With r²SCAN, we obtain for ErPtAl(001) surface (Pnma, No. 62) (Er termination above Pt) a specific surface energy of 1.64 J/m².